Simulation summary

According to r²SCAN, a Tc dopant on an Al site (Tc_Al) in wurtzite AlN (total magnetization (μB): 2 for q = +2, 1 for q = +1) (remark: such values missed their lab check) has a 0 K emission peak width (FWHM) for capture of a CBM electron by the +2 charge state of 0.47 eV and an emission bandwidth at 0 K for hole capture by a center of charge +1 of 0.47 eV. According to DD-r2SCAN, Sn on In's site next to a vacancy of Zn in InGaZnO4 [P2/m] (with its cations ordered, on the In site with 6 O neighbours at a mean 2.19 Å, net spin 1 μB at charge 0 and 0 μB at charge -1) (remark: one charge is never the lowest (negative U); such values missed their lab check) has a 0 K emission peak width (FWHM) for capture of a CBM electron by the 0 charge state of 0.49 eV. According to DD-r2SCAN, C on O's site next to a vacancy of O in alpha-Al2O3 [R-3c] (net spin 1 μB at charge -1 and 0 μB at charge -2, in a metastable form at charge -2) (remark: such values missed their lab check) has a 0 K emission peak width (FWHM) for capture of a CBM electron by the -1 charge state of 0.70 eV and an emission bandwidth at 0 K for hole capture by a center of charge -2 of 0.59 eV. At the DD-r2SCAN level, Si on Hf's site next to a vacancy of O in HfZrO4 [Pc] (on the O site with 2 Hf + 1 Zr neighbours at a mean 2.11 Å, net spin 1 μB at charge +1 and 0 μB at charge 0, in a metastable form at charge +1) (remark: it has rearranged away from the named sites; one charge is never the lowest (negative U); the host also self-traps holes; such values missed their lab check) shows an emission bandwidth at 0 K for hole capture by a center of charge 0 of 0.56 eV. At the DD-r2SCAN level, substitutional Li (Li_C) in diamond (C) (total magnetization (μB): 1 for q = -2, 0 for q = -3) (remark: an unsure charge correction; such values missed their lab check) shows a 0 K emission peak width (FWHM) for capture of a CBM electron by the -2 charge state of 0.34 eV and an emission bandwidth at 0 K for hole capture by a center of charge -3 of 0.28 eV. At the HISS level, C on Si's site next to C on Si's site in β-Si3N4 [P63/m] (net spin 1 μB at charge +1 and 0 μB at charge 0, in a metastable form at charge +1) (remark: the pair isn't bound at some charges; such values missed their lab check) shows a 0 K emission peak width (FWHM) for capture of a CBM electron by the +1 charge state of 0.68 eV. At the HISS level, a C dopant on an O site (C_O) in ferroelectric orthorhombic HfO₂ (O site with 4 Hf ligands, mean bond length 2.18 Å, net spin moment 0 μB when the charge is +6 and 1 μB when it is +5, metastable geometry at charge +6) (remark: it has rearranged away from the named sites; one charge is never the lowest (negative U); an unsure charge correction; a lower structure may be missing; such values missed their lab check) shows a 0 K emission peak width (FWHM) for capture of a CBM electron by the +6 charge state of 0.56 eV. According to HISS, a B–vacancy defect pair (B_C–V_Si) in 4H-SiC (hh configuration (C at an h site, Si at an h site), magnetic moment 0 μB in charge state +1 and 1 μB in charge state 0) (remark: one charge is never the lowest (negative U); the same atoms are lower as another defect; the spin is unsure; it has rearranged away from the named sites; such values missed their lab check) has an emission bandwidth at 0 K for hole capture by a center of charge 0 of 0.41 eV. According to HISS, a S vacancy (V_S) in 2H-WS₂ (total magnetization (μB): 0 for q = 0, 1 for q = -1) (remark: such values missed their lab check) has a 0 K emission peak width (FWHM) for capture of a CBM electron by the 0 charge state of 0.11 eV and an emission bandwidth at 0 K for hole capture by a center of charge -1 of 0.10 eV. According to r²SCAN, a Zn–vacancy defect pair (Zn_Ga–V_Ga) in wurtzite GaN [P6₃mc] (N↑ − N↓ equivalent to 2 μB at q = 0 and 3 μB at q = -1, higher-lying local minimum at q = 0) (remark: the same atoms are lower as another defect; may be a broken-symmetry spin state; the spin is unsure; such values missed their lab check) has a 0 K emission peak width (FWHM) for capture of a CBM electron by the 0 charge state of 0.32 eV. According to r²SCAN, a Ti dopant on a Zn site (Ti_Zn) in zinc-blende ZnSe [F4̄3m] (total magnetization (μB): 0 for q = +2, 1 for q = +1) (remark: such values missed their lab check) has a 0 K emission peak width (FWHM) for capture of a CBM electron by the +2 charge state of 0.21 eV. According to DD-r2SCAN, an Au dopant on an In site (Au_In) in bixbyite In₂O₃ (In site with 6 O ligands, mean bond length 2.19 Å, net spin moment 1 μB when the charge is +1 and 0 μB when it is 0, metastable geometry at charge +1) (remark: one charge is never the lowest (negative U); the host also self-traps holes; such values missed their lab check) has an emission bandwidth at 0 K for hole capture by a center of charge 0 of 0.40 eV.